Computed values

harmonic transition-state theory on r²SCAN+rVV10//rev-vdW-DF2 predicts that the reaction Ir(CH2CHCH2)2* + O* → Ir(CH2CHCH2)* + CH2CH(CH2)O* on Ir(100) (remark: the same calculation in rev-vdW-DF2 missed its lab check on barriers; only an estimate, as no saddle converged) has a log10 of the forward rate coefficient in s⁻¹ per surface site at 200 °C, for unit coverages of the reactants of -18.8, a log10 of the forward rate coefficient in s⁻¹ per surface site at 300 °C, for unit coverages of the reactants of -13.0, a log10 of the forward rate coefficient in s⁻¹ per surface site at 400 °C, for unit coverages of the reactants of -8.9 and a log10 of the reverse rate constant in s⁻¹ at 300 °C, per site at unit coverages of -11.7.

HSE gives a nearest-neighbor Ge(Al)–Ge(Al) pair in α-aluminum oxide (charge +1, spin 1/2, about C3 symmetry, nucleus: Al with 6 O at 1.83 to 2.00 Å, 3.4 Å from the atom with the most spin, mean of 3 alike) (remark: this charge is never the stable one; the isotropic part lacks core polarization) an a_iso(²⁷Al) of 4.53 MHz and a ²⁷Al anisotropic hyperfine constant b (A∥ = a + 2b) of 0.80 MHz.

r²SCAN predicts that an O vacancy with added N near the interface of SiO2 on Si(001) (model 3) (0.3 Å into the Si from interface 1) (remark: one site in one model; includes a wider rearrangement of the stack; its depth differs with its charge; the same calculation in HSE06 missed its lab check) has a trap energy ET − EV for the +1/-1 transition, referenced to the Si valence band of 0.26 eV.

r²SCAN on a learned potential's geometries gives an excess oxygen atom in a-Ti38B25N37 (averaged over the simulated samples) (remark: a learned potential made the glass; too high, as those sites weren't relaxed in DFT) a median site-energy offset above the most stable site, excluding it of 3.08 eV.

r²SCAN gives a nearest-neighbor S(O)–Zr(Hf) pair in m-hafnia (charge state +2, at the O site coordinated by 3 Hf at 2.04–2.14 Å) (remark: such values missed their lab check) an oxygen 1s initial-state chemical shift in binding energy, referenced to the perfect lattice and averaged over the 2 atoms in the higher-valued of 2 distinct sets lying 3.3 Å from the centre of the defect of 0.62 eV, an initial-state O 1s core-level binding-energy shift relative to the perfect crystal (single atom 3.4 Å from the defect center, lower value of the 2 inequivalent sites at that distance) of 0.35 eV, an initial-state O 1s core-level binding energy shift relative to the pristine crystal for an atom 3.4 Å from the defect center (higher value of 2 inequivalent site types at that distance) of 0.74 eV, an O 1s XPS binding energy shift from the pristine host (initial-state approximation, one atom 3.8 Å away from the defect center) of 0.37 eV, an O 1s XPS binding energy shift from the pristine host (initial-state approximation, one atom 4.8 Å away from the defect center) of 0.59 eV and an O 1s XPS binding energy shift from the pristine host (initial-state approximation, one atom 4.9 Å away from the defect center) of 0.58 eV.

r²SCAN + one-dimensional multiphonon theory with HSE06 coupling gives the point defect v(O) in quartz-type germania (total magnetic moment 1 μB for q = +1 and 0 μB for q = 0, metastable configuration at q = +1) (remark: one charge is never the lowest (negative U); from an extrapolated curve; such values missed their lab check badly, and real capture can be far faster) a hole capture cross-section σp at 300 K via direct multiphonon emission, defect charge q = 0 before capture of 2.3e-16 cm².

rev-vdW-DF2 gives the reaction SiF3CH3* → SiF2CH3* + F* on Si/Ti-terminated Ti5Si3(0001) (remark: this method missed its lab check; the program warned about an electronic state) a transition-state energy relative to the adsorbed reactant of 0.03 eV and an apparent activation energy relative to the gas-phase reactant of -1.35 eV.

r²SCAN predicts that interstitial hydrogen in amorphous gallium tin zinc oxide (Ga:Sn:Zn = 1:2:4) (charge +1, hydroxyl configuration, O coordinated to Zn at 2.02 Å and Sn at 2.06 Å, second-nearest O to H at 2.25 Å) (remark: a learned potential made the glass; this method's wavenumbers just missed their lab check) has an O-H stretching frequency in the harmonic approximation of 3633 1/cm, an O–H bond distance of 0.972 Å and a QTAIM charge of H of 0.59 e.

HSE06-D3(BJ)//r²SCAN+rVV10 predicts that the etch step (*Ge)(*GeH)2Ge• + CCl4(g) → (*Ge)(*GeH)2GeCl + CCl3(g) (the dangling bond taking Cl from CCl4) on H-terminated Ge(110) (one H per surface Ge atom) (computational cell spanning 1.36 nm² in the surface plane) (remark: not checked against measurements) has a binding energy of the reactant to the surface (negative if bound) of -0.40 eV, a relative energy of the separated products (separated reactants = 0) of -1.00 eV, an energy of reaction from infinitely separated reactants to surface-bound products prior to desorption of -1.30 eV and a desorption energy E_des of the volatile product of 0.30 eV.

r²SCAN gives a nearest-neighbor B(Si)–Mg(Si) pair in 4H-silicon carbide (4H polytype, charge -1, C1 symmetry, atom: the defect's B, with 4 C as neighbours) (remark: the ground state's spin is unsure) a highest local vibrational mode (LVM) frequency with only this atom allowed to move of 670 1/cm, an Einstein-oscillator wavenumber ν̃_E for one atom vibrating along its second-stiffest axis in an otherwise rigid lattice of 612 1/cm and an Einstein-oscillator wavenumber ν̃_E for one atom vibrating along its axis of smallest force constant in an otherwise rigid lattice of 531 1/cm.

rev-vdW-DF2 predicts that the band of the symmetric C-H stretch of CH3 bonded to O (one mode per cell) at the reacting site after the step O-HfCl3* + MeOH → O-HfCl2(OMe)* + HCl (earlier: HfCl4 binds at O-H and loses Cl as HCl) on (101) surface of α-cristobalite SiO2 with 4.9 Q³ silanols/nm² (cell covering 1.6 square nanometres) (remark: the product may have lower forms) has an average length of the bonds undergoing the stretching vibration of 1.103 Å.

optB88-vdW//rev-vdW-DF2 gives the reaction AlCl3* → AlCl2* + Cl* on Al-terminated θ-CuAl2(001) precovered with 2.2 dmap per nm² (1.83 nm² cell, dmap: 1-dimethylamino-2-propoxide) (remark: the same calculation in rev-vdW-DF2 missed its lab check on clean surfaces' barriers; the layer rearranges into a higher form than its reference, and a lower one may exist) an apparent activation energy relative to the gas-phase reactant of -1.61 eV.

r²SCAN gives layered hexagonal Zn0.67Mg0.33O with Sc donors on 4.17% of the cation sublattice and compensating metal-site vacancies on 2.08% of it, flat layers imposed (stress-free, Zn29Mg16Sc2O48 SQS supercell, one configuration) (remark: not checked against measurements) a lattice constant a of 3.459 Å and a unit-cell parameter c of 4.344 Å.

LAK ΔSCF on r²SCAN geometries predicts that an O atom (neighbours Ga at 1.89 Å (which has 4 O), Ga at 1.92 Å (4 O), Ga at 1.93 Å (5 O); 2.17 Å from the defect) at an O vacancy holding one H (charge +1; as H on metal; the missing O was bonded to 3 Ga; nearest metals Ga at 1.9 Å, Ga at 2.0 Å, Ga at 2.4 Å, Ga at 2.8 Å and Ga at 3.6 Å) in amorphous-phase Ga2O3 (remark: not checked against measurements; a learned potential made the glass; without the cell's charged background, about 0.2 eV higher per unit of positive charge) has an O 1s BE shift vs. mean O BE of the defect-free film of 0.34 eV.

rev-vdW-DF2 predicts that Cl loss from SiCl4* to give SiCl3* and Cl* on the Si-terminated (111) facet of NiSi2 already carrying 13.0 Si adatoms per nm² (1.15 nm² of surface per periodic cell) (remark: this method missed its lab check on clean surfaces' barriers; the saddle is mainly another motion than the bond's breaking) has a transition-state energy relative to the adsorbed reactant of 0.48 eV, an apparent activation energy relative to the gas-phase reactant of 0.01 eV and a ΔEa,app (covered − clean), with gas-phase reference states of -0.20 eV.

PBE0-D3(BJ) on r²SCAN+rVV10 geometries predicts that the reaction Si-O + CH3OH → Si-OCH3 + H-O of one molecule with one Si-O bond in low-k organosilicate glass (SiCOH) with a 1:3 CH3:Si ratio (Si30C10O55H30 supercell) (scission of a representative 1.6 Å bond, with 4 O around the attacked silicon and 2 Si subtending 147° at the leaving oxygen) (remark: not checked against measurements; the glass is a bond-switching model) has an initial-state energy (molecule next to the bond) referenced to the free gas and the bare glass of -0.28 eV.

LAK on r²SCAN geometries gives an In atom (bonded to 5 O at 2.02 to 2.26 Å) in amorphous In-Zn-O with In:Zn = 1:2 (defect-free quenched configuration #5) (remark: such values missed their lab check, which had only other elements; a learned potential made the glass; the sign means little, as η is near 1) a ¹¹⁵In NQCC (C_Q) of 248 MHz.

r²SCAN predicts that dissolved Cd in Nb2N (space group P-31m) (rich limits set by the pure elements or spontaneous vacancies, ignoring other compounds) (remark: not checked against measurements) has an equilibrium Ea for interstitial diffusion from the ground-state site, Nb-rich of 5.86 eV and an equilibrium Ea for interstitial diffusion from the ground-state site, N-rich of 7.43 eV.

LDA gives a ZrS2-supported SnSSe layer (Se-Sn-S upward) in AbC BaC registry (stacking sequence read from the bottom up, capital letters denote anions, lattice-matched by strain) (remark: not checked against measurements) a valence band maximum with respect to the top-surface vacuum level of -6.281 eV and an E_CBM − E_vac (top side) of -5.816 eV.

r²SCAN+rVV10 gives an unsupported (001) nanosheet comprising 6 cationic layers of antipolar Pbca-HfO2 (Miller indices referred to the 10.0 × 5.2 × 5.0 Å cell, unpassivated, 1 Ti_Hf per 52 Å² surface cell, dopants in the second cation layer) (remark: this method missed its lab check) an E_segr relative to Ti in the middle of the slab (negative means segregation is preferred) of -0.037 eV per Ti.

RPBE gives a nearest-neighbor C(S)–Re(Mo) pair in 2H-molybdenum disulphide (space group P63/mmc) (2H polytype, at the measured lattice, charge -1, Cs symmetry, local vibrational mode: the 3rd highest of 3) a wave number within the harmonic approximation of 570 1/cm.

PBEsol on HSE06 geometries gives Fe on Ga's site next to interstitial N in wurtzite GaN (space group P63mc) (charge -1, spin 3/2, about Cs symmetry, nucleus: Ga with 4 N at 1.86 to 1.94 Å, 3.35 Å from the atom with the most spin, mean of 2 alike) (remark: the isotropic part lacks core polarization) an isotropic hyperfine parameter a(⁶⁹Ga) of 28.7 MHz and an axial hyperfine coupling constant b of ⁶⁹Ga (with A∥ = a + 2b) of 1.57 MHz.

r²SCAN gives Fe diffusing by the vacancy mechanism in divanadium nitride (space group P-31m) (substituting for V, as a complex with a vacant V site) (remark: not checked against measurements) a solute–vacancy binding energy (positive = attractive) of 0.26 eV.

r²SCAN gives In at the Σ11 (332)[1-10] symmetric tilt grain boundary of fcc Cu (solute on the Cu site 3.3 Å away from the interface plane, boundary area of 1.20 nm² per solute atom) (remark: this method missed its lab check) an E_seg vs. substitutional solute in bulk Cu (E_seg < 0: segregation favored) of -0.12 eV.

HSE06 on r²SCAN geometries predicts that an In atom (bonded to 5 O; to 6 O without the defect; 2.38 Å from the defect) at an O vacancy with one H 2.5 Å away (charge -1; as H on metal; the missing O was bonded to 3 In and 1 Ga; the metals nearest to the vacant site are Ga at 1.6 Å, In at 2.1 Å, In at 2.2 Å, In at 2.4 Å and In at 3.6 Å) in amorphous In-Ga-Zn oxide (In:Ga:Zn = 10:1:1) (remark: such values missed their lab check, which had only other elements; a learned potential made the glass; the structure isn't a minimum in HSE06; metals trap two of the electrons, and in HSE06 such forms are almost never as stable as charge +1; the sign means little, as η is near 1) has a ¹¹⁵In NQCC (C_Q) of -260 MHz.

r²SCAN predicts that an O atom (bonded to 3 Ga; 3.21 Å from the defect) at interstitial H (charge -1; as a hydroxyl; nearest metals Ga at 2.3 Å, Ga at 2.3 Å, Zn at 3.0 Å, Ga at 3.0 Å and Ga at 3.1 Å) in amorphous Ga-Zn-O with Ga:Zn = 5:1 (remark: such values missed their lab check; a learned potential made the glass; the structure isn't a minimum in HSE06; metals trap two of the electrons) has a C_Q(¹⁷O) of 5.80 MHz and an electric-field-gradient (EFG) asymmetry η of 0.27.

DD-r²SCAN gives Si on Al's site next to a vacancy of N in wurtzite AlN (space group P63mc) (net spin 0 μB at charge -2 and 1 μB at charge -3) (remark: one charge is never the lowest (negative U)) a triple acceptor level (2-/3-) above Ev of 5.48 eV and a triple acceptor level (2-/3-) below Ec of 1.17 eV.

LAK on r²SCAN geometries gives an O atom (bonded to 3 Ga; 2.85 Å from the defect) at an O vacancy holding one H (charge +1; as H on metal; the missing O was bonded to 1 In and 2 Ga; nearest metals Ga at 1.7 Å, In at 2.2 Å, Ga at 2.4 Å, In at 3.2 Å and Ga at 3.6 Å) in amorphous In-Ga-O with In:Ga = 1:2 (remark: such values missed their lab check; a learned potential made the glass) a C_Q(¹⁷O) of 4.35 MHz.

LAK with a full core hole on r²SCAN geometries predicts that an O atom (neighbours Ga at 1.81 Å (which has 4 O), Ga at 1.86 Å (4 O), Zn at 1.91 Å (4 O)) in amorphous Ga-Zn-O with Ga:Zn = 2:1 (no defects, quench #7, broadening = 1 eV, energy calibrated to expt. ZnO peak) (remark: not checked against measurements; a learned potential made the glass) has a peak absorption cross section at the oxygen K edge (1st peak out of 2) of 1.39 Mb and an O K-edge XAS peak cross-section (peak 2 of 2) of 0.55 Mb.

r²SCAN+rVV10 gives the band of the antisymmetric Ge-H stretch of GeH3 bonded to Ge (one mode per cell) at the reacting site before the step GeH3* → GeH* + H2(g) (at two bonded surface atoms (Ge-GeH3 and Ge-H)) on otherwise hydrogen-covered silicon (110) face (cell covering 1.3 square nanometres) (remark: not checked against measurements) an infrared intensity per cell for polarization perpendicular to the surface of 0.5 km/mol.

TASK predicts that an O vacancy defect near the interface of an amorphous Al2O3 film with a β-Ga2O3(-201) substrate (1.1 Å into β-Ga2O3 from interface 1, site bonded to 3 Ga) (remark: one site in one model; not converged with the cell's size; the same calculation in HSE06 missed its lab check) has a spacing of the (q/q−1) and (q+1/q) charge transition levels, U_eff = ε(q/q−1) − ε(q+1/q), at q = +1 of -0.63 eV.

r²SCAN predicts that a free-standing 0.42 nm diameter [110] nanowire of TaC (space group Fm-3m) (4 atoms per repeat, as Ta2C2) (remark: magnetic here, unlike the bulk, perhaps spuriously) has a mean change in bond length after relaxation, relative to the as-cut structure of -10.2 % and a max. NW cross-sectional width (nucleus to nucleus) of 2.4 Å.